DFT results

| Compound | Space group | Case | Theory | Remark | Result |
|---|---|---|---|---|---|
| AlSnSe2 | I4/mcm | holes | r2SCAN+SOC | The undoped crystal's own electrons and holes change the coefficient by 10 μV/K or more up to 10²¹ per cm³ at 300 K, up to 10²¹ at 600 K and up to 10²¹ at 900 K, and the second set's often at heavier doping and lower temperature too. Those values, of which some even have their sign reversed, hang on the overlap, and on giving electrons and holes the same relaxation time. r2SCAN can close a real gap. HSE06 gives these bands no gap | Seebeck coefficient (1e+18 cm⁻³ doping, 300 K) -5 μV K⁻¹; Seebeck coefficient (1e+19 cm⁻³ doping, 300 K) -5 μV K⁻¹; Seebeck coefficient (1e+20 cm⁻³ doping, 300 K) -5 μV K⁻¹; Seebeck coefficient (1e+21 cm⁻³ doping, 300 K) -3 μV K⁻¹ |
| tetragonal silicon disulfide | I4̄2d | holes in the valence band | HSE06+SOC | - | Seebeck coefficient (1e+18 cm⁻³ doping, 300 K) 635 μV K⁻¹; Seebeck coefficient (1e+19 cm⁻³ doping, 300 K) 438 μV K⁻¹; Seebeck coefficient (1e+20 cm⁻³ doping, 300 K) 248 μV K⁻¹; Seebeck coefficient (1e+21 cm⁻³ doping, 300 K) 103 μV K⁻¹ |
| monoclinic NiP₂TeO₈ | P2₁/m | - | r2SCAN+U | has imaginary modes | maximum imaginary frequency in the phonon spectrum (given as negative) -68 1/cm; phonon cut-off frequency ν_max 1297 1/cm; highest longitudinal-optic mode frequency at the Brillouin zone centre 1295 1/cm |
| Sr2ScF7 | P21/c | - | DFT-r2SCAN | - | Sc–F nearest-neighbor distance 2.04 Å; Sr–F nearest-neighbor distance 2.44 Å |